- reactant adduct in the vapor-phase protolysis step Ti(CH3O)3Cl + CH3OH → Ti(CH3O)4 + HCl, spin-zero state: r2SCAN-D4//ωB97X-D3(BJ) (remark: not checked against measurements) H − H(separated reactants) at 298 K -43.5 kJ/mol
- the reaction IrF4* → IrF3* + F* on Ir(100): RPBE//rev-vdW-DF2 (remark: this method puts whole depositions too far uphill) reaction energy with each species adsorbed separately -0.85 eV
- arsenic-doped InSb (F-43m) with a dopant concentration of 4.5×10²⁰ atoms/cm³ (3.12% of the antimony replaced), periodic dopant array, charge state q = 0, cell fixed to the undoped r2SCAN+rVV10 lattice, no SOC: HSE06 on r2SCAN geometries (remark: not checked against measurements) cell volume times rms matrix element of the dopant potential between conduction states separated by 0.83 Å⁻¹ and lying 0.74 eV from the band edge 120 eV Å³
- H-terminated Si(100)-(2×1) (one H per dimer atom), etch step (*Si)2(*SiH)SiH + CF3(g) → (*Si)2(*SiH)Si• + CHF3(g) (CF3• taking H), in-plane cell area of 1.18 nm²: r2SCAN+rVV10 dipole change Δμ per cell along the outward surface normal (TS minus starting surface) -0.07 e Å, q_Hirshfeld(reacting Si, TS) 0.06 e, q_Hirshfeld(reacting H, TS) -0.08 e, q_Hirshfeld(reacting C, TS) 0.26 e, dipole moment change Δμ_z per cell (z pointing out of the surface, after minus before the step, any volatile product removed) -0.01 e Å
- bare NiSi (010) substrate (Pnma axes, b < a, c), surface Si atom (bonded to H, 4 Ni and Si; 0.1 Å above the adsorbate-free surface's top heavy atom) beside intact adsorbed AlHMe2, at a coverage of 0.89/nm²: r2SCAN ΔSCF on r2SCAN+rVV10 geometries (remark: its lab check passed, but had no case like this; the thin slab distorts; the surface is metastable, as it has a lower form; partly dissociated, with a bond stretched by over 18%; at best metastable, as a reacted form is lower) BE(Si 2p3/2) relative to the Fermi edge with single-line experimental calibration 99.46 eV, Si 2p3/2 binding energy shift relative to the substrate peak -0.10 eV, Si 2p3/2 XPS shift due to initial-state effects, measured from the substrate's own peak -0.19 eV, core-hole screening contribution to the Si 2p3/2 BE shift relative to the substrate signal 0.09 eV
- HfSiO4/Si(001) stack, Si dangling bond (backed by two Si and one O) (charge -1; 0.3 Å into the Si from the interface; nearest its centre are Si at 0.0 Å, O at 1.8 Å and Si at 2.4 Å) in a stack: PBEsol on HSE06 geometries (remark: atoms' shifts narrowly missed their lab check; one small model of the interface) defect-induced initial-state ΔE_B(Si 2p) for one atom at a distance of 0.0 Å from the defect center -0.83 eV, defect-induced initial-state ΔE_B(O 1s) for one atom at a distance of 1.8 Å from the defect center -0.25 eV, average initial-state Si 2p BE shift due to the defect for 2 atoms 2.4 Å from its center -0.35 eV, defect-induced initial-state ΔE_B(O 1s) for one atom at a distance of 2.9 Å from the defect center -0.19 eV, defect-induced initial-state ΔE_B(Si 2p) for one atom at a distance of 3.2 Å from the defect center -0.26 eV, defect-induced initial-state ΔE_B(O 1s) for one atom at a distance of 3.5 Å from the defect center -0.24 eV
- low quartz (SiO2), zirconium atom occupying a silicon lattice site paired with interstitial lithium, total magnetic moment 0 μB for q = +1 and 1 μB for q = 0: HSE06 (remark: from an extrapolated curve; such barriers missed their lab check, and real ones can be far lower) classical electron capture barrier at charge +1 from the configuration coordinate diagram 0.05 eV
- zinc blende GaN with Sr on 12.5% of the cation sites and Ge on 12.5% of the cation sites, stress-free, one quasi-random Ga36Sr6Ge6N48 cell: r2SCAN+rVV10 (remark: not checked against measurements) a-axis lattice parameter 4.606 Å
- decomposition of surface-bound HCOOH to surface-bound COOH and H on Ru(0001) with 4.9 coadsorbed C2H5 per nm², A = 1.02 nm²: rev-vdW-DF2 (remark: this method missed its lab check on clean surfaces' barriers; the layer has a lower arrangement that the search missed; the search may have missed a lower arrangement of the layer; the barrier may be far too high, as the top wasn't joined to the reactant; no saddle, as the path falls straight to the products) E_max(proposed path) − E(adsorbed reactant) 0.27 eV, height of the proposed path's energy maximum above the individually adsorbed products 1.02 eV
- Ge(111), with one H on each top Ge atom, band of the Mo-Cl stretch of Cl bonded to Mo (mixed with the skeletal bend at Mo bonded to Cl, Ge and two O; one mode per cell) at the reacting site after the step Ge-H* + MoO2Cl2 → Ge-MoO2Cl* + HCl, 1.2 nm² cell: rev-vdW-DF2 (remark: the product may have lower forms) harmonic frequency 424 cm^-1
- a-In–Ga–Zn–O with cation ratio In:Ga:Zn = 5:1:6, O atom (bonded to 1 Ga and 3 Zn; 2.75 Å from the defect) at interstitial H (charge -1; as H on metal; nearest metals In at 1.8 Å, Ga at 2.2 Å, Zn at 2.6 Å, Zn at 2.7 Å and Ga at 2.9 Å): r2SCAN (remark: not checked against measurements; a learned potential made the glass; usually not the lowest form at this charge; without the cell's charged background, about 0.2 eV higher per unit of positive charge; with the core hole its sign may differ) O 1s XPS binding energy shift (initial-state approximation) referenced to the mean of all O sites in the defect-free film -0.30 eV, defect-induced initial-state shift in the O 1s binding energy of the same atom -0.05 eV
- gas-phase silyl group transfer between VOCl3 and SiHCl3 producing VO(SiCl3)Cl2 and HCl: transition-state theory with Eckart tunneling on r2SCAN-D4//ωB97X-D3(BJ) (remark: not checked against measurements) log10 k at 100 °C (high-pressure limit, k in cm³ molecule⁻¹ s⁻¹) -37.9, log10 k at 200 °C (high-pressure limit, k in cm³ molecule⁻¹ s⁻¹) -32.9, log10 k at 300 °C (high-pressure limit, k in cm³ molecule⁻¹ s⁻¹) -29.7, log10 k at 400 °C (high-pressure limit, k in cm³ molecule⁻¹ s⁻¹) -27.4